Simulation summary

Crystal	Symmetry	Case	Method	Result
Ir2PtGe4	C2/m	-	PBEsol	DOS near EF (about ±0.2 eV) 0.278 states/eV per atom
SrGd2O4	Fd-3m	neutral O vacancy, 28-atom cell	PBEsol	total magnetization of the cell 56 μ_B; max. atomic spin moment ms 6.852 μ_B